Calculated properties

| crystal | symmetry | system | theory | remark | result |
|---|---|---|---|---|---|
| hexagonal DyFe3B2 | P6/mmm, #191 | - | PBEsol | - | volume 10.6 Å³/atom |
| orthorhombic Fe5Ir | Amm2, #38 | - | optB86b-vdW | doubtful: it includes the strain energy of another functional's geometry | formation energy 0.00 eV/atom |
| In2Ga3As3Sb2 | R3m | +0.75% uniaxial strain along [0001] | HSE06 | - | computed band gap 0.00 eV |
| orthorhombic PbRuO3 | Pnma, #62 | at 6 GPa | HSE06 | - | computed band gap 0.00 eV |
| cubic Nb6AlAu | Pm-3, #200 | - | HSE06 | doubtful: it includes the strain energy of another functional's geometry | formation energy -0.17 eV/atom |
| trigonal HfCo2NiSi5 | P3m1, #156 | +1.6% uniaxial strain along [0001], other dimensions held | PBEsol | - | density of states within about 0.2 eV of the Fermi level 0.391 states/eV per atom; energy relative to the unstrained cell 2.480 meV/atom; uniaxial stress, positive in tension 3.902 GPa |
| AgCu2Sn4 | R-3m | - | PBEsol | - | formation energy -0.03 eV/atom |
| AlB2-type zirconium diboride | P6/mmm, #191 | -1% uniaxial strain along [0001] | LDA | - | computed band gap 0.00 eV |
| B2SbAs | Cm | +2% uniaxial strain along [100] | PET-OMAD-S (machine-learned potential) | - | volume 15.8 Å³/atom |
| Y3InAlN5 | R3m | on the lattice of Sc3InAlN5 | r2SCAN | - | computed smallest direct gap 1.420 eV |
| orthorhombic Cr4Cu2CN | Pmm2, #25 | +0.75% uniaxial strain along [001] | PET-OMat-S (machine-learned potential) | - | energy relative to the unstrained cell 0.319 meV/atom; uniaxial stress, positive in tension 1.312 GPa |
| orthorhombic Pr2CuN3 | Immm, #71 | - | SevenNet-0 (machine-learned potential) | - | lowest optical phonon at the zone centre (negative if imaginary) 103.8 cm⁻¹ |
| tetragonal FeIr4In3 | P4/mmm, #123 | - | PBEsol | - | bulk modulus 214 GPa |
| HgInSbSe | R3m | - | PBEsol | - | elastic constant C44 15.99 GPa; Poisson's ratio (Hill average) 0.327; longitudinal speed of sound in a polycrystal 3.172 km/s; transverse speed of sound in a polycrystal 1.609 km/s; elastic Debye temperature 169.2 K |
| Tl2SnI6 | Fm-3m | - | HSE06 | - | computed smallest direct gap 0.589 eV |
| monoclinic C6NH6Br3 | P2_1/m, #11 | -3% biaxial strain in the (001) plane, other dimensions held | HSE06@PBE | - | computed smallest direct gap 4.407 eV |